Calculated properties

At the HSE06 level, CuI (Fm-3m) shows a theoretical band gap of 0.82 eV. Experiment gives CuI (zincblende, F-43m) a band gap of 3.1 eV.
According to HSE06, Y2GeI2 (R-3m) has a theoretical band gap of 0.59 eV.
At the r2SCAN+rVV10 level, ZnHfN2 (P3m1) shows a theoretical band gap of 2.63 eV.
According to HSE06, PbHfS3 (Pnma) has a theoretical band gap of 1.73 eV.
According to HSE06, alpha-cadmium chromate has a theoretical band gap of 3.54 eV.
According to r2SCANh, BaAl4S7 (Pmn21) has a theoretical band gap of 4.21 eV.
At the r²SCAN level, CsCu3Se2 (C2/m) shows a theoretical band gap of 0.54 eV.
At the HSE06 level, indium(I) chloride (Cmcm) shows a theoretical band gap of 1.44 eV.
According to r²SCAN, Ca4NiCo2O9 (P1) has a theoretical band gap of 0.75 eV.
At the r²SCAN level, AgMgAlF6 (Pmma) shows a theoretical band gap of 3.52 eV.
According to r²SCAN, Ba2Cu2CoO2S2 (I4/mmm) has a theoretical band gap of 0.91 eV.
According to PBE, K2Be3S4 (C222) has a theoretical band gap of 2.90 eV.
According to HSE06, Ag2HgSI2 (C2221) has a theoretical band gap of 1.91 eV.
According to HSE06, Pb2GaCl7 (Pmn21) has a theoretical band gap of 4.83 eV.
According to r²SCAN, CaYPdCu (P4/nmm) has a theoretical band gap of 0.00 eV.
At the r²SCAN level, Rb2Na4Te3 (I4/mmm) shows a theoretical band gap of 2.53 eV.